Computed values

## surface-hydroxylated (-111)-oriented monoclinic HfO2 carrying 2.3 terminally bound and 2.3 bridged OH per nm², reaction O-H* + MoO2Cl2 → O-MoO2Cl* + HCl, 1.31 nm² periodic slab model
r²SCAN+rVV10 results
product-state length of the newly formed Mo–O bond: 1.76 Å

## β-Si3N4(0001) with 6.0 NH2 and 6.0 NH per nm², band of the C-C stretch of CH bonded to two C and Hf (mixed with the bend of CH bonded to two C and Hf; C-C stretch of CH3 bonded to C; the 3rd highest in wavenumber of 3 such; one mode per cell) at the reacting site after the step N-H* + Hf(MeCp)2Me(OMe) → N-Hf(MeCp)2(OMe)* + CH4, 1.5 nm² cell
PBEsol results
remark: the product may have lower forms
avg. bond length (stretching bonds): 1.418 Å

## 4H-SiC (P63mc, no. 186), vacancy on the C sublattice next to P substituting for C, 4H polytype, charge 0, spin 1/2, on the hexagonal site of C and the quasi-cubic site of C, about Cs symmetry, nucleus: Si with 2 C at 1.95 Å, 1 P at 2.26 Å and 1 Si at 2.37 Å, 2.83 Å from the atom with the most spin
r²SCAN on HSE06 geometries results
remark: this charge is never the stable one; the isotropic part lacks core polarization
²⁹Si a_iso: 9.85 MHz
anisotropic ²⁹Si hyperfine constant b (A∥ = a + 2b): -4.84 MHz

## (101)-oriented α-cristobalite SiO2 with a single-silanol surface concentration of 4.9 × 10¹⁴ cm⁻², Hf atom (in Cl3H2Hf2O3; bonded to 3 O, and to 2 O of the surface) of the adsorbed product of the step Hf-O-H* + HfCl4 → Hf-O-HfCl3* + HCl (earlier: HfCl4 binds at O-H and loses Cl as HCl, then H2O replaces the grafted group's Cl with OH, releasing HCl (three times)), coverage 0.61 × 10¹⁴ cm⁻²
r²SCAN on r²SCAN+rVV10 geometries results
remark: the product may have lower forms
Bader charge on Hf in the ground state: 2.62 e
Q_Bader of Hf (final state, incl. core-hole charge): 2.79 e
Bader electron gain ΔN of the adsorbate in response to core ionization (overestimates the transferred charge): 0.32

## aqueous Ge-H bond hydrolysis in Ge(GeH3)(OH)2-H (a Ge model cluster), in neat water with 3 additional explicit waters, associative route
r²SCAN-D4/SMD//B3LYP-D4 results
remark: this method missed its lab check
ΔG of the reactant complex vs. separated reactants (25 °C): 7.3 kJ/mol
free energy ΔG of the reaction intermediate referenced to infinitely separated reactants (adduct, 25 °C): 84.3 kJ/mol
Gibbs free energy of TS2 (Ge–H bond cleavage with H transfer) relative to the separated reactants at 25 °C: 117.2 kJ/mol
free energy of the product complex with respect to the isolated reactants at 25 °C: -10.7 kJ/mol

## neutral Kr atom interacting with a neutral Zr atom in vacuum, most stable electronic state found, plus sign indicates excess positive charge on the Zr side
scalar-relativistic r²SCAN results
dipole moment at R = 0.3 Å: -2.50 D
dipole moment at R = 0.35 Å: 0.76 D
dipole moment at R = 0.4 Å: 0.43 D
dipole moment at R = 0.45 Å: 0.11 D
dipole moment at R = 0.5 Å: -0.89 D
dipole moment at R = 0.6 Å: -2.44 D

## acac* + O* → CH3C(O)CHC(CH2)O* + OH* on the Rh(111) surface, acac: acetylacetonate
harmonic transition-state theory on r²SCAN+rVV10//rev-vdW-DF2 results
remark: the same calculation in rev-vdW-DF2 missed its lab check on barriers; the slab's lower magnetic state isn't used
common logarithm of the rate constant of the forward reaction in s⁻¹ per site, at 200 °C and unit coverages: 3.3
common logarithm of the rate constant of the forward reaction in s⁻¹ per site, at 300 °C and unit coverages: 5.1
common logarithm of the rate constant of the forward reaction in s⁻¹ per site, at 400 °C and unit coverages: 6.4
300 °C reverse rate constant per site at unit coverages, log10(k/s⁻¹): 3.2

## Si-Si scission by HF(aq) (Si model cluster: Si(SiH3)F2-SiH3), no further explicit waters, etchant at 1 mol/L, direct path with no adduct
ωB97M-V/SMD//B3LYP-D4 results
remark: this method missed its lab check
electronic part (gas phase) of the Gibbs activation barrier at 25 °C: 127.5 kJ/mol
implicit-solvent correction to the activation free energy at 25 °C: 7.7 kJ/mol
zero-point component ΔE_ZPE of the Gibbs activation energy at 25 °C: -2.6 kJ/mol
thermal enthalpy component of the free energy barrier at 25 °C: -2.6 kJ/mol
entropic contribution (−TΔS‡) to the Gibbs free energy of activation at 25 °C: 34.1 kJ/mol

## isolated Ca atom on a suspended pristine 1T-PtS2 monolayer
HSE06+rVV10 on r²SCAN+rVV10 geometries results
remark: not checked against measurements
trans-sheet penetration energy barrier measured from the as-landed position: 3.27 eV
energy barrier for passing through the monolayer from its lowest-energy site: 3.46 eV

## In–As bond cleavage in InCl2(H2O)-AsH2 (a cluster model of InAs) by OH⁻ in aqueous solution, hydrolytic pathway, 1 M etchant, 3 added explicit waters
r²SCAN-D4/SMD//B3LYP-D4 results
remark: this method missed its lab check; the metal has fewer neighbors than in many solids, so may react far more easily than its film; the metal may hold too few waters; ωB97M-V's barriers on metals are below measured ones
maximum Gibbs energy rise from the reactants or any minimum to a later transition state at 25 °C: 99.7 kJ/mol
base-10 logarithm of the per-bond Eyring rate in s⁻¹ at 25 °C and an etchant concentration of 1 mol L⁻¹: -4.7

## Ir(211) with adsorbed HCN
r²SCAN+rVV10//rev-vdW-DF2 results
remark: the same calculation in rev-vdW-DF2 missed its lab check
energy of adsorption (negative = exothermic): -2.27 eV
formation energy E_f with respect to gaseous CH4, NH3 and H2: 1.32 eV

## amorphous mixed oxide of indium, gallium and zinc in the atomic proportions 1:3:2, Zn atom (bonded to 4 O; 3.43 Å from the defect) at an O vacancy (charge +2; the missing O was bonded to 1 In, 1 Ga and 1 Zn; nearest metals In at 2.4 Å, Zn at 2.4 Å, Ga at 3.2 Å, Ga at 3.3 Å and In at 3.4 Å)
HSE06 on r²SCAN geometries results
remark: such values missed their lab check; a learned potential made the glass; includes a lasting rearrangement of the glass
⁶⁷Zn quadrupole coupling constant (C_Q): 28.5 MHz